Simulation summary

According to r2SCAN-D4//ωB97X-D3(BJ), the gas-phase dissociative electron attachment e⁻ + YCl2(NEtMe) → YCl(NEtMe) + Cl⁻ (remark: not checked against measurements) has a thermodynamic energy threshold E_thr at 0 K of 1.78 eV. According to HSE06//r2SCAN+rVV10, the removal of one surface atom as GeF2(g) on initially bare Ge(100), with buckled dimers (p(2×2)), after adsorbing 4.7 F per nm² (1.28 nm² cell) (remark: not checked against measurements; an upper bound) has a minimum removal energy over the sites sampled, any ligands coming from the surface of 2.78 eV. According to r2SCAN+rVV10, InGaZnO4 (amorphous, initially bare) after 2-for-1 substitution of Br for O at 1.7 O sites per square nanometer (1.16 nm² cell) (remark: from a provisional projection; one patch of a glass that a learned potential made) has a mean ICOHP of the intact Ga–O back bonds before modification, for surface Ga bonded to 1 Br of the added atoms of -5.45 eV and a mean ICOHP per intact Ga–O back bond in the modified surface, surface Ga carrying 1 added Br of -5.74 eV. According to scalar-relativistic Hartree-Fock, the Cd + Lu system (two neutral atoms in free space) (lowest electronic state found, classical scattering by the repulsive part of the potential, by centre-of-mass energy) (remark: not checked against measurements) has a momentum-transfer cross section at 100 eV of 5.31 Å², a momentum-transfer cross section at 300 eV of 3.37 Å², a momentum-transfer cross section at 1000 eV of 1.96 Å² and a momentum-transfer cross section at 3000 eV of 1.11 Å². According to rev-vdW-DF2 on r2SCAN+rVV10 geometries, one CO molecule in amorphous SiO2 (remark: not checked against measurements; a learned potential made the glass) has a solution energy E_sol at the lowest-energy site (gas-phase reference, negative = bound, median over 5 simulation cells) of -0.28 eV. At the a collision-limit estimate on CCSD(T)//PBE0-D3(BJ) level, the gas-phase reaction Os(CO)5 → Os(CO)4 + CO (remark: not checked against measurements) shows an upper bound on log10(k∞/s⁻¹) at 200 °C of 0.8, an upper bound on log10(k∞/s⁻¹) at 300 °C of 3.8 and an upper bound on log10(k∞/s⁻¹) at 400 °C of 5.9. According to LAK on r2SCAN geometries, an O atom (bonded to 2 In and 2 Zn at 1.93 to 2.19 Å) in amorphous In-Ga-Zn oxide (In:Ga:Zn = 3:1:2) (defect-free, quenched sample 2) (remark: such values missed their lab check; a learned potential made the glass) has a ¹⁷O C_Q of -2.04 MHz. At the DD-PBE0 level, a substitutional fluorine impurity (F_O) in amorphous In-Ga-Zn-O of composition In:Ga:Zn = 1:4:1 (Fermi level at the conduction band minimum, against ½F2 and ½O2) (remark: a learned potential made the glass; not checked against measurements; some of its traps are shallow in r2SCAN, and may ionise in a larger cell) shows a standard deviation of the formation energy over sites, charge state -1 of 0.31 eV.